Simulation summary

Sr₂Sc₂(B₂O₅)(BO₃)₂ (space group No. 2) / DFT (r2SCAN) / B0: 114 GPa